HSE06 gives the N_C-Cl_C associate in 4H-SiC (4H polytype, charge -1, spin 1/2, on the hexagonal site of C and the hexagonal site of C, about C1 symmetry, nucleus: Si with 4 C at 1.88 to 1.89 Å, 2.68 Å from the atom with the most spin) (remark: rough, as it's sensitive to the k-mesh; the isotropic part lacks core polarization) an isotropic ²⁹Si hyperfine coupling a of -29.8 MHz and an axial ²⁹Si hyperfine coupling b (A∥ = a + 2b) of -1.44 MHz.